DFT results

| compound | symmetry | case | method | result |
|---|---|---|---|---|
| tetragonal Ni<sub>2</sub>AuZn | No. 123 | - | DFT (r2SCAN) | density of states N(E) averaged over approximately E<sub>F</sub> ± 0.4 eV 0.723 states/eV per atom; spin polarization ratio near the Fermi energy -57.56 %; isotropic shear modulus μ (Hill approximation) 67.82 GPa; Hill Young's modulus E<sub>H</sub> 180.5 GPa; stiffness matrix element C11 236.6 GPa; stiffness matrix element C12 140.5 GPa |
| trigonal Nb<sub>6</sub>C<sub>5</sub>N | No. 162 | - | DFT (LDA) | density of states N(E) averaged over approximately E<sub>F</sub> ± 0.4 eV 0.443 states/eV per atom |
| SrCu4As2 | P42/mnm | Zn substituting for Cu, 1 in 16 | DFT (r2SCAN) | density of states N(E) averaged over approximately E<sub>F</sub> ± 0.4 eV 0.237 states/eV per atom |
| monoclinic CoCuAl | No. 11 | Cu<sub>Co</sub>[0] defect, periodic cell with 24 atoms | rMS-RPBEl | density of states N(E) averaged over approximately E<sub>F</sub> ± 0.4 eV 0.469 states/eV per atom; spin polarization ratio near the Fermi energy -40.56 %; net μ<sub>spin</sub> per cell 10.82 μB; maximum spin magnetic moment on a single atom 1.666 μB |
| tetragonal Sc<sub>2</sub>IrPd<sub>3</sub>Si<sub>4</sub> | No. 115 | - | DFT-PBEsol | density of states N(E) averaged over approximately E<sub>F</sub> ± 0.4 eV 0.421 states/eV per atom |
| monoclinic Mg<sub>3</sub>Cu<sub>8</sub>Zn | No. 8 | - | DFT (r2SCAN) | density of states N(E) averaged over approximately E<sub>F</sub> ± 0.4 eV 0.359 states/eV per atom |
| monoclinic Y<sub>5</sub>SbSe<sub>4</sub> | No. 12 | Cl<sub>Se</sub> defect (site 2 of 2), 1 in every 20 substituted | DFT-PBEsol | density of states N(E) averaged over approximately E<sub>F</sub> ± 0.4 eV 0.483 states/eV per atom |
| tetragonal Sr<sub>2</sub>ScIr<sub>4</sub>Ge<sub>3</sub> | No. 115 | - | hybrid DFT (HSE06) | density of states N(E) averaged over approximately E<sub>F</sub> ± 0.4 eV 0.350 states/eV per atom |
| orthorhombic MnCu<sub>2</sub>Ge | No. 63 | - | hybrid DFT (HSE06) | density of states N(E) averaged over approximately E<sub>F</sub> ± 0.4 eV 0.258 states/eV per atom; spin polarization ratio near the Fermi energy -18.43 %; maximum spin magnetic moment on a single atom 4.253 μB; mixing enthalpy with respect to P63/mmc Mn<sub>3</sub>Ge and P63/mmc Cu<sub>3</sub>Ge -56.06 meV atom⁻¹ |
| cubic V<sub>6</sub>IrGa | No. 200 | - | r²SCAN+rVV10 | density of states N(E) averaged over approximately E<sub>F</sub> ± 0.4 eV 0.884 states/eV per atom |
| monoclinic TaNb<sub>3</sub>Al<sub>12</sub> | No. 10 | - | r²SCAN+SOC | density of states N(E) averaged over approximately E<sub>F</sub> ± 0.4 eV 0.157 states/eV per atom |
| cubic Y<sub>2</sub>ZnIn | No. 225 | - | HSE12s | density of states N(E) averaged over approximately E<sub>F</sub> ± 0.4 eV 0.547 states/eV per atom |
| gamma-TiAl | No. 123 | - | BEEF-vdW | density of states N(E) averaged over approximately E<sub>F</sub> ± 0.4 eV 0.908 states/eV per atom |
| orthorhombic Sr<sub>2</sub>Ag<sub>3</sub>Zn<sub>4</sub>Sn | No. 21 | Cd<sub>Zn</sub> defect (site 1 of 3), 1 in every 12 substituted | HISS | density of states N(E) averaged over approximately E<sub>F</sub> ± 0.4 eV 0.378 states/eV per atom |
| cubic NbIr<sub>3</sub> | No. 221 | Sn<sub>Ir</sub> defect, 1 in every 24 substituted | r²SCAN+SOC | density of states N(E) averaged over approximately E<sub>F</sub> ± 0.4 eV 0.390 states/eV per atom |
| tetragonal Ti<sub>5</sub>Cu<sub>3</sub> | No. 123 | - | hybrid DFT (HSE06) | density of states N(E) averaged over approximately E<sub>F</sub> ± 0.4 eV 0.601 states/eV per atom |